Formula  System  Method  Remark  Result
clean TiN(100)  surface Ti atom (bonded to 5 N, and to F of the adsorbate; 0.1 Å above the adsorbate-free surface's top heavy atom) beside reacted hexafluorobutadiene (split into C4F5 (on Ti) and F (on Ti)), coverage 0.86 per nm²  r2SCAN ΔSCF on r2SCAN+rVV10 geometries  its lab check passed, but had no case like this; its calibration, in a metal, may not carry over; other products may be lower  Ti 2p3/2 core-level binding energy relative to EF (calibrated against one experimental peak) 455.65 eV
TiSi2(001) (Strukturbericht C54, clean surface)  surface Ti atom (bonded to 8 Si, and to Cl of the adsorbate; 0.1 Å above the adsorbate-free surface's top heavy atom) beside reacted SiMe3Cl (split into C3H9Si (on Si and Ti) and Cl (on Ti)), coverage 0.64 per nm²  RPBE ΔSCF on r2SCAN+rVV10 geometries  its lab check passed, but had no case like this; the thin slab distorts; the surface is metastable, as it has a lower form; its calibration, in a metal, may not carry over; other products may be lower  Ti 2p3/2 core-level binding energy relative to EF (calibrated against one experimental peak) 454.26 eV
bare monoclinic HfO2(-111)  Ti atom (bonded to 4 Cl, and to O of the surface) of intact adsorbed TiCl4, coverage 0.76 per nm²  HSE06 ΔSCF on r2SCAN+rVV10 geometries  its lab check passed, but had no case like this; its calibration, in a metal, may not carry over; less sure, as electrons probably drifted into a level that the hole pulls down; less sure for a transition metal in a compound  Ti 2p3/2 core ionization energy (relative to the vacuum level of the surface with no adsorbate, calibrated using one experimental peak) 463.59 eV
hydroxylated anatase TiO2(001), with 4.7 terminal OH per nm²  surface Ti atom (bonded to 6 O; 1.5 Å below the adsorbate-free surface's top heavy atom) beside reacted MoF6 (split into F5MoO (with O from the slab, on Ti) and F (on Ti)), coverage 0.78 per nm²  HSE06 ΔSCF on r2SCAN+rVV10 geometries  its lab check passed, but had no case like this; the real surface's full reconstruction is left out; its calibration, in a metal, may not carry over; other products may be lower; less sure for a transition metal in a compound  Ti 2p3/2 core ionization energy (relative to the vacuum level of the surface with no adsorbate, calibrated using one experimental peak) 463.87 eV
stack of HfO2 (monoclinic, (010) orientation) between TiN(001) electrodes with its oxygen content raised by 7.5 atoms/nm²  Ti atom (bonded to 1 O at 1.95 Å and 5 N at 2.01 to 2.33 Å; 2.4 Å from the defect's centre; in the electrode's outer plane) at an O vacancy (2.1 Å into the monoclinic HfO2(010) from the electrode's outer plane) in a stack  LAK ΔSCF on r2SCAN geometries  atoms' shifts narrowly missed their lab check; one small model of the interface; includes a wider rearrangement of the stack  Ti 2p3/2 core-level binding energy referenced to EF and calibrated against one experimental peak 456.03 eV; EB(Ti 2p) − mean EB(Ti 2p, defect-free electrode interior) 1.01 eV
0.5 ML O(3-fold hollow)/Mo(110)-(2×1)  Ti atom (bonded to 4 Cl, and to 2 O of the surface) of intact adsorbed TiCl4, coverage 0.89 per nm²  PBEsol ΔSCF on r2SCAN+rVV10 geometries  its lab check passed, but had no case like this; partly dissociated, with a bond stretched by over 18%; its calibration, in a metal, may not carry over; at best metastable, as a reacted form is lower; less sure for a transition metal in a compound  Ti 2p3/2 core-level binding energy relative to EF (calibrated against one experimental peak) 455.66 eV
pair of (001) TiN electrodes separated by amorphous HfO2 and amorphous SiO2 (stack enriched in O by 1.7 atoms/nm²)  Ti atom (bonded to 5 N at 1.91 to 2.21 Å; 2.0 Å from the defect's centre; in the electrode's outer plane against the amorphous HfO2) at an O vacancy (2.1 Å into the amorphous HfO2 from the electrode's outer plane) in a stack  r2SCAN ΔSCF  atoms' shifts narrowly missed their lab check; one small model of the interface; includes a wider rearrangement of the stack; atoms move off their sites  Ti 2p3/2 core-level binding energy referenced to EF and calibrated against one experimental peak 455.42 eV; EB(Ti 2p) − mean EB(Ti 2p, defect-free electrode interior) 0.29 eV
monoclinic ZrO2(010) between TiN(001) electrodes with 5.5 more O per nm²  Ti atom (bonded to 1 O at 1.85 Å and 5 N at 2.11 to 2.34 Å; 2.0 Å from the defect's centre; in the electrode's outer plane) at an O vacancy (2.0 Å into the monoclinic ZrO2(010) from the electrode's outer plane) in a stack  LAK ΔSCF on r2SCAN geometries  atoms' shifts narrowly missed their lab check; one small model of the interface; includes a wider rearrangement of the stack; atoms move off their sites; the defect has rebonded away from its first site  Ti 2p3/2 core-level binding energy referenced to EF and calibrated against one experimental peak 455.98 eV; EB(Ti 2p) − mean EB(Ti 2p, defect-free electrode interior) 1.07 eV
bare tetragonal SrTiO3(001), TiO2-ended  surface Ti atom (bonded to 5 O; 0.1 Å below the surface's top heavy atom; one of 8 alike)  r2SCAN ΔSCF on r2SCAN+rVV10 geometries  its lab check passed, but had no case like this; the real surface's full reconstruction is left out; its calibration, in a metal, may not carry over; less sure for a transition metal in a compound  Ti 2p3/2 ionization potential (IP, relative to vacuum, aligned to one experimental line) 461.84 eV
0.25 ML O(hcp)/Ru(0001)-(2×2)  Ti atom (bonded to 4 Cl, and to O and Ru of the surface) of intact adsorbed TiCl4, coverage 0.99 per nm²  r2SCAN ΔSCF on r2SCAN+rVV10 geometries  its lab check passed, but had no case like this; partly dissociated, with a bond stretched by over 18%; its calibration, in a metal, may not carry over; at best metastable, as a reacted form is lower; a bond of the surface opens; less sure for a transition metal in a compound  Ti 2p3/2 core-level binding energy relative to EF (calibrated against one experimental peak) 455.48 eV
clean Cu(111) surface  Ti atom (bonded to 4 Br, and to 3 Cu of the surface) of intact adsorbed TiBr4, coverage 1.14 per nm²  RPBE ΔSCF on r2SCAN+rVV10 geometries  its lab check passed, but had no case like this; its calibration, in a metal, may not carry over; less sure for a transition metal in a compound  Ti 2p3/2 core-level binding energy relative to EF (calibrated against one experimental peak) 454.78 eV
clean NiSi(010) surface (indexed in Pnma with b as the shortest axis)  Ti atom (in Cl3Ti; bonded to 3 Cl, and to 3 Si and 4 Ni of the surface) of reacted TiCl4 (split into Cl3Ti (on Ni and Si) and Cl (on Si)), coverage 0.89 per nm²  PBEsol ΔSCF on r2SCAN+rVV10 geometries  its lab check passed, but had no case like this; the thin slab distorts; the surface is metastable, as it has a lower form; its calibration, in a metal, may not carry over; other products may be lower; less sure for a transition metal in a compound  Ti 2p3/2 core-level binding energy relative to EF (calibrated against one experimental peak) 454.50 eV